When Hf2Sn3S4Se6 (space group P3m1) (+1.5% biaxial strain in the (0001) plane) is calculated with HSE06+D3(BJ), the calculated band gap is 1.29 eV.

We ran HSEsol on PbSiAs2 (space group I-42d, tetragonal) and found that its calculated band gap is 0.22 eV.

When Bi2O2Se (space group I4/mmm) (+0.75% shear strain between [001] and [100]) is calculated with HSE06 hybrid DFT, the calculated band gap is 1.13 eV.

We ran HSE06 hybrid DFT on Zn4Pb4S7Se (space group P3m1, trigonal) (remark: doubtful: so small a gap may close between the k-points) and found that its calculated band gap is 0.04 eV.

When WMnBaO6 (space group P312, trigonal) is calculated with PBEsol+SOC, the calculated band gap is 1.47 eV.

When Au3Ba6Sb2As (space group C2/c, monoclinic) is calculated with HISS, the calculated band gap is 1.05 eV.

When GaAl2Fe9 (space group P-3m1, trigonal) is calculated with LDA (VWN), the calculated band gap is 0.00 eV.

When Fe2TeS6 (space group P42/mnm, tetragonal) (under 10 GPa pressure) is calculated with r2SCAN meta-GGA, the calculated band gap is 0.00 eV.

When Mo2Ba4SO7 (space group C2/m, monoclinic) is calculated with DFT (PBEsol), the calculated band gap is 0.00 eV.

When K4Na2SbBi (space group P-6m2, hexagonal) (-2.4% axial strain in the [1-100] direction) is calculated with HSE06 hybrid DFT, the calculated band gap is 0.56 eV.

When Pt3ZrSe5Te3 (space group P3m1, trigonal) is calculated with HSE06 hybrid DFT, the calculated band gap is 0.00 eV.

We ran HSE06 hybrid DFT on Cu2Ru (space group P-3m1, trigonal) and found that its calculated band gap is 0.00 eV.

When unstrained TiO2 (phase not stated) is measured, the band gap is 3.0 eV (bulk). When ramsdellite TiO2 (space group Pnma, orthorhombic) (+2.4% axial strain in the [001] direction) is calculated with WC, the calculated band gap is 2.53 eV.

When Ti2LaNaO6 (space group P4/mmm, tetragonal) (+0.8% axial strain in the [110] direction) is calculated with revTPSS, the calculated band gap is 2.04 eV.

When CoMo2Ti (space group Imm2, orthorhombic) (AFM ↑↓↑↓) is calculated with DFT (PBEsol), the calculated band gap is 0.00 eV.

Experiment gives unstrained Bi2Se3 (rhombohedral, R-3m) a band gap of 0.3 eV (single crystal). We ran HSE06 hybrid DFT on orthorhombic Bi2Se3 (uniaxial strain ∥ [010]: +1.5%, transverse dimensions constant) and found that its calculated band gap is 1.47 eV.

When CuNi5Sb2 (space group I4/mmm) is calculated with rev-vdW-DF2+SOC, the calculated band gap is 0.00 eV.

We ran DFT (PBEsol) on CdLaPSe (space group R-3m, rhombohedral) (in the unit cell of LaCdPS) and found that its calculated band gap is 0.31 eV.

When GeP2 (space group Pa-3, cubic) is calculated with N12-SX, the calculated band gap is 0.00 eV.

When FeCsSb (space group P4/nmm, tetragonal) is calculated with PBEsol+DMFT, the calculated band gap is 0.00 eV.

When C6H5N3OS (space group P21) (at 4 GPa) is calculated with vdW-DF-cx, the calculated band gap is 2.35 eV.

We ran r2SCAN meta-GGA on PtFeCa2O6 (space group R-3, rhombohedral) and found that its calculated band gap is 0.00 eV.

When Ga2MnSbO8 (space group Cmmm, orthorhombic) (under 20 GPa pressure) is calculated with PBEsol+DMFT, the calculated band gap is 0.00 eV.

We ran HSE06 hybrid DFT on CrUBa2O6 (space group Fm-3m, cubic) and found that its calculated band gap is 3.81 eV.